NiV2Te5 [Cmcm] was studied in r2SCAN+rVV10, where its plasma frequency equals 1.51 eV, its rms Fermi velocity equals 1.72 ×10⁵ m/s, its resistivity times mean free path equals 48.0 ×10⁻¹⁶ Ω m², its lowest plasma frequency equals 1.17 eV, its highest plasma frequency equals 1.68 eV and its resistivity times mean free path along best axis equals 36.7 ×10⁻¹⁶ Ω m².
Within DFT-r2SCAN, AgCu3Ge4Sr2 [P-4m2] is found to have a plasma frequency of 5.55 eV, a rms Fermi velocity of 7.72 ×10⁵ m/s, a resistivity times mean free path of 12.7 ×10⁻¹⁶ Ω m², a lowest plasma frequency of 4.76 eV, a highest plasma frequency of 5.90 eV and a resistivity times mean free path along best axis of 11.2 ×10⁻¹⁶ Ω m².
BiCeO6Sr2 [P2_1/c] was studied in DFT-r2SCAN, where its plasma frequency equals 1.51 eV, its rms Fermi velocity equals 1.85 ×10⁵ m/s, its resistivity times mean free path equals 40.9 ×10⁻¹⁶ Ω m², its lowest plasma frequency equals 1.41 eV, its highest plasma frequency equals 1.60 eV and its resistivity times mean free path along best axis equals 36.4 ×10⁻¹⁶ Ω m².
Within DFT-r2SCAN, CaIn5O8 [F-43m] is found to have a plasma frequency of 2.66 eV, a rms Fermi velocity of 6.38 ×10⁵ m/s and a resistivity times mean free path of 46.0 ×10⁻¹⁶ Ω m².
Within DFT-r2SCAN, MgRu6Sc5 [Immm] is found to have a plasma frequency of 5.11 eV, a rms Fermi velocity of 4.11 ×10⁵ m/s, a resistivity times mean free path of 8.79 ×10⁻¹⁶ Ω m², a lowest plasma frequency of 4.43 eV, a highest plasma frequency of 6.16 eV and a resistivity times mean free path along best axis of 6.57 ×10⁻¹⁶ Ω m².
Rh5Sn3 [Pbam] was studied in DFT-r2SCAN, where its plasma frequency equals 2.18 eV, its rms Fermi velocity equals 2.03 ×10⁵ m/s, its resistivity times mean free path equals 23.0 ×10⁻¹⁶ Ω m², its lowest plasma frequency equals 1.99 eV, its highest plasma frequency equals 2.44 eV and its resistivity times mean free path along best axis equals 20.4 ×10⁻¹⁶ Ω m².
MgRb2S6U2 [C2/m] was studied in r2SCAN+rVV10, where its plasma frequency equals 0.64 eV, its rms Fermi velocity equals 1.54 ×10⁵ m/s, its resistivity times mean free path equals 196 ×10⁻¹⁶ Ω m², its lowest plasma frequency equals 0.06 eV, its highest plasma frequency equals 1.09 eV and its resistivity times mean free path along best axis equals 68.2 ×10⁻¹⁶ Ω m².
LaCoP [P63/mmc] was studied in DFT-r2SCAN, where its plasma frequency equals 3.00 eV, its rms Fermi velocity equals 3.21 ×10⁵ m/s, its resistivity times mean free path equals 19.7 ×10⁻¹⁶ Ω m², its lowest plasma frequency equals 1.43 eV, its highest plasma frequency equals 3.53 eV and its resistivity times mean free path along best axis equals 14.3 ×10⁻¹⁶ Ω m².
Within DFT-r2SCAN, platinum monoboride [P-1] is found to have a plasma frequency of 5.47 eV, a rms Fermi velocity of 8.15 ×10⁵ m/s, a resistivity times mean free path of 14.7 ×10⁻¹⁶ Ω m², a lowest plasma frequency of 4.37 eV, a highest plasma frequency of 6.23 eV and a resistivity times mean free path along best axis of 11.3 ×10⁻¹⁶ Ω m².
CaP2Pd5Y [P4/mmm] was studied in DFT-r2SCAN, where its plasma frequency equals 3.13 eV, its rms Fermi velocity equals 5.86 ×10⁵ m/s, its resistivity times mean free path equals 30.4 ×10⁻¹⁶ Ω m², its lowest plasma frequency equals 2.32 eV, its highest plasma frequency equals 3.47 eV and its resistivity times mean free path along best axis equals 25.2 ×10⁻¹⁶ Ω m².
AlNi12Pt3 [P4/mmm] was studied in DFT-r2SCAN, where its plasma frequency equals 4.67 eV, its rms Fermi velocity equals 2.97 ×10⁵ m/s, its resistivity times mean free path equals 9.59 ×10⁻¹⁶ Ω m², its lowest plasma frequency equals 4.10 eV, its highest plasma frequency equals 4.92 eV and its resistivity times mean free path along best axis equals 8.24 ×10⁻¹⁶ Ω m².
Within r2SCAN+rVV10, Sr4Ni [Cmce] is found to have a plasma frequency of 1.85 eV, a rms Fermi velocity of 2.98 ×10⁵ m/s, a resistivity times mean free path of 46.1 ×10⁻¹⁶ Ω m², a lowest plasma frequency of 1.60 eV, a highest plasma frequency of 2.11 eV and a resistivity times mean free path along best axis of 36.2 ×10⁻¹⁶ Ω m².